First-principles data

Task: estimate the PBE result for SrY<sub>2</sub>SnO<sub>6</sub> (R32, rhombohedral).
Answer: average electron effective mass 0.43 m0

Q: What does PBE give for ordered Ge<sub>1.5</sub>Si<sub>1.5</sub>N<sub>4</sub> (R3, rhombohedral) (+0.5% (0001) biaxial strain)?
A: The average electron effective mass is 0.33 m0.

Task: estimate the PBE result for NaLiTa<sub>2</sub>O<sub>6</sub> (P4/mmm, tetragonal) (remark: doubtful).
Answer: average electron effective mass 0.42 m0

Q: What does SCAN give for MnO (R-3m) (+1% uniaxial strain along [11-20])?
A: The average electron effective mass is 0.33 m0.

Task: estimate the r2SCAN result for Ba<sub>2</sub>BiNbO<sub>6</sub> (Fm-3m, cubic).
Answer: average electron effective mass 1.06 m0

Task: estimate the RPBE result for Si2As3PO14 (P1) (-2% biaxial strain in the (001) plane).
Answer: average electron effective mass 0.51 m0

Task: estimate the PBEsol result for GeZr<sub>3</sub>O<sub>8</sub> (C222, orthorhombic).
Answer: average electron effective mass 1.57 m0

Task: estimate the GLLB-SC result for Cu<sub>4</sub>TiS<sub>4</sub> (I-42m, tetragonal).
Answer: average electron effective mass 0.83 m0

Q: What does AM05 give for Ca<sub>2</sub>ZrSnO<sub>6</sub> (P4/mmm, tetragonal)?
A: The average electron effective mass is 0.36 m0.

Q: What does PBE give for ordered Ge<sub>2.5</sub>Si<sub>0.5</sub>N<sub>4</sub> (F-43m, cubic)?
A: The average electron effective mass is 0.39 m0.

Task: estimate the PBEsol result for Zn6S4TeSe (R3).
Answer: average electron effective mass 0.15 m0

Task: estimate the WC result for ScCu2GaO4 (P-3m1).
Answer: average electron effective mass 0.47 m0

Q: What does PBEsol give for SrAl<sub>2</sub>HfO<sub>6</sub> (R32, rhombohedral)?
A: The average electron effective mass is 0.60 m0.

Task: estimate the LAK result for In3BP2As2 (Pmm2).
Answer: average electron effective mass 0.09 m0

Q: What does PBEsol give for Cs2NaAuCl6 (I4/mmm) (+1.2% biaxial strain in the (110) plane)?
A: The average electron effective mass is 1.85 m0.

Task: estimate the PBE result for ScInYN<sub>3</sub> (P-3m1, trigonal).
Answer: average electron effective mass 0.35 m0

Q: What does optB86b-vdW give for Sc<sub>3</sub>BN<sub>4</sub> (Pm, monoclinic) (under 9 GPa)?
A: The average electron effective mass is 0.88 m0.

Task: estimate the PBEsol result for Ga2S2Te (I41md) (-2.4% biaxial strain in the (001) plane).
Answer: average electron effective mass 0.35 m0

Task: estimate the PBEsol result for CsKAgBiBr6 (F-43m) (+1.5% biaxial strain in the (110) plane) (remark: doubtful).
Answer: average electron effective mass 0.28 m0

Task: estimate the optB88-vdW result for SiGe (Cm) (remark: doubtful).
Answer: average electron effective mass 0.24 m0

Q: What does PBEsol give for HgGa<sub>2</sub>S<sub>4</sub> (Aem2, orthorhombic)?
A: The average electron effective mass is 0.18 m0.

Task: estimate the PBE+D3(BJ) result for WMoS4 (P-6m2) (-1.5% biaxial strain in the (0001) plane).
Answer: average electron effective mass 0.50 m0

Task: estimate the r²SCAN+rVV10 result for SnZnTe<sub>2</sub> (P-6m2, hexagonal) (remark: doubtful).
Answer: average electron effective mass 0.45 m0

Task: estimate the BLYP result for Ba2ZnTeO6 (Fm-3m) (+2% biaxial strain in the (001) plane).
Answer: average electron effective mass 0.20 m0